formula, space group, system, theory, remark, result
Ca-La-Ga compound CaLaGa4, #44, -, HSE, -, elastic Debye temperature θ_D 298.4 K
titanium molybdenum carbide (Ti2Mo2C3), #139, -, r²SCAN, -, formation energy per atom -0.48 eV/atom
Sc-Pd-In-Ga compound ScPd2InGa2, #164, -, PET-OMat-S (machine-learned potential), -, polycrystalline shear modulus in the Voigt-Reuss-Hill approximation 22.03 GPa; modulus of elasticity (Hill average) 61.05 GPa; C11 157.4 GPa; C12 94.49 GPa; C13 52.75 GPa; C33 114.0 GPa
silver copper gallium selenide (AgCuGa2Se4), #121, in the AgCuAl2Se4 lattice, r²SCAN, -, nearest-neighbor distance averaged over all atoms 2.434 Å; mean bond length between the Ga site and its 4 nearest neighbours 2.440 Å
F6 Si1 Sr1, #148, -, HSE, doubtful: it includes the strain energy of another functional's geometry, formation energy per atom -3.66 eV/atom
GaAlS2Se, Cm, +1% biaxial strain in the (100) plane, HSE12, -, minimum optical phonon frequency ω_min at the Γ point (imaginary modes negative) 91.11 1/cm
TaRu5, P-62m, -, r²SCAN, -, density of states within about 0.2 eV of the Fermi energy 1.017 states/eV per atom; Drude plasma energy ħω_p averaged over directions 5.039 eV; intraband plasma energy for polarisation parallel to the basal plane 4.880 eV; c-axis Drude plasma frequency 5.342 eV; direction-averaged resistivity scaling figure of merit (ρ_0λ) 7.609 10⁻¹⁶ Ω m²; (ρλ)_ab 8.012 10⁻¹⁶ Ω m²
C1 Si3, #44, "ε_biax = -4.5% in the (001) plane, all other strains zero", r²SCAN, -, nearest-neighbor distance averaged over all atoms 1.935 Å; minimum first-shell coordination distance d_min of Si 1.940 Å; longest center-to-vertex distance in the Si coordination polyhedron 2.252 Å
Sc-Pt-Al-Ga compound Sc6Pt4AlGa, #12, -, HSE, -, calculated band gap 0.00 eV
AgInSn2, Pmm2, -, r²SCAN, -, formation energy per atom 0.15 eV/atom
C1 S1 Sc2, #166, -, GGA-PBEsol, doubtful, room-temperature resistivity 38.2 uOhm cm
lanthanum aluminum tantalum oxide (LaAlTa2O8), #65, -, r²SCAN, -, average volume per atom 12.5 Å³/atom